Calculated properties

formula & symmetry & functional & bulk elastic modulus [GPa] & lab value \\
\hline
SbTeBr & Pnma & r2SCAN+D4 & 18 & - \\
TcLaO$_5$ & I4$_1$/amd & r²SCAN & 25 & - \\
cassiterite (SnO$_2$) & - & r2SCAN+rVV10 & 213 & bulk modulus 212.3 GPa (adiabatic) \\
CuCoFe$_4$ & P3m1 & r²SCAN & 178 & - \\
SnAs2 & Pbam & r2SCAN+rVV10 & 24 & - \\
Mn$_3$MgN & Pm$\bar{3}$m & r²SCAN & 112 & - \\
MoCrC2 & P-6m2 & r²SCAN & 356 & - \\
IrCaSi & Pnma & r²SCAN & 125 & - \\
AlSi$_2$As & R3m & r²SCAN & 83 & - \\
RbPrO2 & R-3m & r2SCAN+rVV10 & 78 & - \\
AlGa$_5$Ba$_4$O$_{12}$Te & I$\bar{4}$ & r²SCAN & 78 & - \\
Na2MnGeF6 & R3 & r2SCAN+U & 51 & - \\
Ga$_2$MgSiN$_4$ & Pmn2$_1$ & r²SCAN & 193 & - \\
Bi$_2$Ir$_5$RhTi$_2$Hf$_4$Sb$_4$ & P$\bar{4}$m2 & r²SCAN & 160 & - \\
CrBiO$_3$ & P$\bar{1}$ & r2SCAN+U & 88 & - \\
PdCs$_2$Se$_{16}$ & P$\bar{4}$b2 & r2SCAN+rVV10 & 20 & - \\
Ge2SiSe3 & P21/m & r2SCAN+rVV10 & 29 & - \\
BiLiSiS$_4$ & P4/nbm & r2SCAN+rVV10 & 37 & - \\
Mg$_2$OS & Pmmn & r²SCAN & 100 & - \\
Ca8Cr3RhV4O24 & P-1 & r2SCAN+U & 188 & - \\
Gd2Fe3Ni7 & C2/m & r²SCAN & 145 & - \\
MgPb$_4$SeS$_4$ & C2/m & r2SCAN+rVV10 & 54 & - \\
Sb$_8$Se$_3$S$_9$ & P$\bar{1}$ & r2SCAN+rVV10 & 29 & - \\
Zn$_3$Mg$_7$F$_{20}$ & Pmn2$_1$ & r²SCAN & 107 & - \\